Computed values

formula & space group & system & method & remark & result & measured \\
\hline
VCo$_{2}$ & P$\bar{3}$m1 & - & revTPSS & - & DOS(E$_{F}$) 1.444 states/eV per atom; mean magnitude of the group velocity on the Fermi surface 2.509 10⁵ m/s; DOS spin polarization near E$_{F}$ -32.80 %; largest atomic spin magnetic moment 1.043 Bohr magnetons & - \\
SnCuO$_{2}$ & - & 2D sheet & PBE & - & DOS(E$_{F}$) 0.220 states/eV per atom & - \\
In$_{4}$Sb$_{3}$I$_{3}$ & P2/m & under biaxial strain of -2.25% in the (001) plane & PBEsol & - & DOS(E$_{F}$) 0.314 states/eV per atom; strain energy per atom 4.852 meV/atom; mean in-plane stress (negative in compression) -1.101 GPa & - \\
RuNiGe2 & P21 & - & LDA & - & DOS(E$_{F}$) 0.151 states/eV per atom & - \\
Cu7Zn & P2/m & - & PBE & - & DOS(E$_{F}$) 0.284 states/eV per atom & - \\
MoP & P$\bar{6}$m2 & - & PBE+rVV10L & - & DOS(E$_{F}$) 0.392 states/eV per atom; mean magnitude of the group velocity on the Fermi surface 6.170 10⁵ m/s & - \\
TiTa & P3m1 & - & r2SCAN & - & DOS(E$_{F}$) 1.379 states/eV per atom & - \\
Fe$_{2}$NiSn & Ama2 & - & PBEsol & - & DOS(E$_{F}$) 0.779 states/eV per atom; DOS spin polarization near E$_{F}$ -27.90 %; largest atomic spin magnetic moment 2.491 Bohr magnetons & - \\
ordered Mg$_{0.75}$Hg$_{0.25}$ & P6$_{3}$/mmc & - & revPBE & doubtful: the k-mesh, or the interpolation on it, may be too coarse & DOS(E$_{F}$) 0.335 states/eV per atom & - \\
Al$_{3}$NSb$_{2}$ & P3m1 & under biaxial strain of -3.6% in the (0001) plane, other dimensions fixed & r2SCAN+rVV10 & doubtful & DOS(E$_{F}$) 0.332 states/eV per atom & - \\
InBSbAs & Pmm2 & - & revPBE & - & DOS(E$_{F}$) 0.516 states/eV per atom; mean magnitude of the group velocity on the Fermi surface 5.968 10⁵ m/s & - \\
TaIrAl$_{2}$ & I$\bar{4}$m2 & under uniaxial strain of -2.4% in the [110] direction & PBEsol & - & DOS(E$_{F}$) 0.556 states/eV per atom; mean magnitude of the group velocity on the Fermi surface 3.576 10⁵ m/s; strain energy per atom 7.619 meV/atom; uniaxial tensile stress (negative in compression) -6.878 GPa & - \\
TaRuC$_{2}$ & P$\bar{6}$m2 & P = 3 GPa & RPBE & - & DOS(E$_{F}$) 0.678 states/eV per atom; mean magnitude of the group velocity on the Fermi surface 2.336 10⁵ m/s & - \\
MnS & P6$_{3}$/mmc & P = 6 GPa & WC & - & DOS(E$_{F}$) 0.110 states/eV per atom; largest atomic spin magnetic moment 3.355 Bohr magnetons & MnS (α, Fm-3m) at ambient pressure: ordered moment = 5 μB (for Mn, 4.2 K) \\
IrNiSi & F$\bar{4}$3m & - & LDA & doubtful & DOS(E$_{F}$) 0.755 states/eV per atom & - \\
PtNiSi2 & Pmc21 & -1.5% biaxial strain in the (001) plane & PBE & - & DOS(E$_{F}$) 0.235 states/eV per atom; strain energy per atom 5.795 meV/atom; mean in-plane stress (negative in compression) -4.439 GPa & - \\
CSi$_{3}$ & P$\bar{4}$m2 & [100]–[001] shear strain: +4.5% & GFN1-xTB (tight binding) & - & DOS(E$_{F}$) 0.095 states/eV per atom; strain energy per atom 9.115 meV/atom; shear stress 4.022 GPa & - \\
IrNiSi$_{2}$ & Pmn2$_{1}$ & - & PBEsol & - & DOS(E$_{F}$) 0.167 states/eV per atom & - \\
Cu5CoSn2 & Pmm2 & at 2.5 GPa & r2SCAN & - & DOS(E$_{F}$) 0.496 states/eV per atom & - \\
CuBiH$_{4}$ & Cmmm & - & rev-vdW-DF2 & - & DOS(E$_{F}$) 0.196 states/eV per atom & - \\
VWC$_{2}$ & P$\bar{6}$m2 & [1$\bar{1}$00]–[0001] shear strain: +6.75% & r2SCAN & - & DOS(E$_{F}$) 0.514 states/eV per atom; mean magnitude of the group velocity on the Fermi surface 4.857 10⁵ m/s & - \\
NiTi$_{2}$S$_{2}$Se$_{2}$ & C2/m & - & r2SCAN+rVV10 & - & DOS(E$_{F}$) 0.287 states/eV per atom & - \\
WSiC$_{2}$ & P3m1 & under biaxial strain of -3.6% in the (0001) plane & PBEsol+SOC & - & DOS(E$_{F}$) 0.288 states/eV per atom; mean magnitude of the group velocity on the Fermi surface 4.555 10⁵ m/s & - \\
NaEuZn$_{2}$ & P4/mmm & - & PBEsol & not the ground state & DOS(E$_{F}$) 0.862 states/eV per atom; largest atomic spin magnetic moment 6.762 Bohr magnetons & - \\